Simulation summary

Task: estimate the PBEsol result for Mo4S5Se3 (Pm) (remark: doubtful: it includes the strain energy of another functional's geometry).
Answer: formation energy -0.88 eV per atom

Task: estimate the PBE result for intermetallic YMn₄Ni (Cmcm, orthorhombic).
Answer: formation energy 0.17 eV per atom

Task: estimate the PW91 result for intermetallic Ta₂MoCo₉ (R3m, rhombohedral) (remark: doubtful: it includes the strain energy of another functional's geometry).
Answer: formation energy -0.17 eV per atom

Task: estimate the r2SCAN result for ordered Hf₀.₅Zr₀.₅O₂ (P2₁/m, monoclinic) (remark: doubtful: it includes the strain energy of another functional's geometry).
Answer: formation energy -3.82 eV per atom

Task: estimate the LDA result for Heusler AlRu₂Ti.
Answer: formation energy -0.75 eV per atom

Task: estimate the PBE result for CuAlW₂O₈ (copper aluminum tungsten oxide) (C2/c, monoclinic) (remark: doubtful: it includes the strain energy of another functional's geometry).
Answer: formation energy -2.05 eV per atom

Task: estimate the PBE result for CoGe₂PdPt₂Si₂ (Pm, monoclinic) (remark: doubtful: it includes the strain energy of another functional's geometry).
Answer: formation energy -0.49 eV per atom

Task: estimate the PBE+D3(BJ) result for C₄PbSi₃ (P-43m, cubic) (remark: doubtful: it includes the strain energy of another functional's geometry).
Answer: formation energy 0.31 eV per atom

Q: What does SevenNet-l3i5 (machine-learned potential) give for InZnAs (F-43m)?
A: The formation energy is 0.11 eV per atom.

Q: What does PBE give for ordered Ge₀.₇₅Si₁.₂₅C (P3m1, trigonal)?
A: The formation energy is 0.43 eV per atom.

Q: What does PBEsol give for Zr4NbN5 (R-3m)?
A: The formation energy is -1.82 eV per atom.

Q: What does PET-OMat-S (machine-learned potential) give for ordered Sn₀.₅Ge₀.₁Si₀.₄ (Imm2, orthorhombic)?
A: The formation energy is 0.12 eV per atom.